Q: What does DD-PBE0 on HSE06 geometries give for the Sc$_{\mathrm{Zr}}$–Cl$_{\mathrm{O}}$ complex in monoclinic zirconium dioxide (charge -1, spin 1/2, on the O site with 3 Zr at a mean 2.09 Å, about C1 symmetry, nucleus: Zr with 7 O at 2.07 to 2.28 Å, 3.14 Å from the atom with the most spin) (remark: hardly checked against measurements for such a metal; the orbital term is left out, and may be large; the isotropic part lacks core polarization)?
A: The ⁹¹Zr anisotropic hyperfine coupling constant b (A∥ = a + 2b) is -6.95 MHz.

Task: estimate the HSE06 result for Sc on Hf's site next to Ti on Hf's site in HfZrO4 in Pc (polar orthorhombic phase, Hf and Zr in alternate (001) planes, charge 0, spin 1/2, about C1 symmetry, nucleus: Zr with 7 O at 2.02 to 2.29 Å, 2.28 Å from the atom with the most spin) (remark: hardly checked against measurements for such a metal; a lower, rearranged state exists; the isotropic part lacks core polarization).
Answer: ⁹¹Zr anisotropic hyperfine coupling constant b (A∥ = a + 2b) -0.33 MHz